Computed values

monoclinic Ir8NbSb8Sc4V3 [C2, No. 5]
functional: r2SCAN
V/N: 19.7 Å³/atom

Ni2Al3Ge [Pn-3m]
functional: r2SCAN
V/N: 14.8 Å³/atom

orthorhombic Ca4LiNaO2Sb2 [Pmm2, No. 25]
functional: r2SCAN+rVV10
V/N: 21.7 Å³/atom

monoclinic Cu2GeO8Ti2 [C2/m, No. 12]
functional: r2SCAN+U
V/N: 10.8 Å³/atom

tetragonal Al2AuKSeTe3 [I4_1/acd, No. 142]
functional: r2SCAN
V/N: 33.0 Å³/atom

Ti6PtPb [F4132]
functional: r2SCAN
V/N: 17.1 Å³/atom

Mg3AlN3 [R3m]
functional: r2SCAN
V/N: 11.8 Å³/atom

tetragonal AgSc2Tc [P4/mmm, No. 123]
functional: r2SCAN
V/N: 18.4 Å³/atom